Simulation summary

According to r2SCAN, monoclinic NiTh2Si2 [C2/m] has a total magnetic moment per atom of 0.00 Bohr magnetons per atom. According to diffusion Monte Carlo on cohesion (with LDA's fixed nodes, against r2SCAN+rVV10), C4H2O3Cl2 [P-1] has a diffusion Monte Carlo correction to the cohesive energy of -0.06 eV per atom.